{"compound": "monoclinic Al3Ni2Eu2", "space_group": "No. 12", "system": "151Eu Mössbauer spectroscopy", "method": "r2SCAN", "isomer shift against EuF3 (Eu) [mm/s]": -5.7, "quadrupole coupling (Eu) [mm/s]": -24.03, "field gradient Vzz (Eu) [×10²¹ V/m²]": -19.1, "field gradient's asymmetry (Eu)": 0.72}
{"compound": "Ir(SH)S", "space_group": "R3m", "method": "r2SCAN+rVV10", "distance to the next valence band [eV]": 0.59}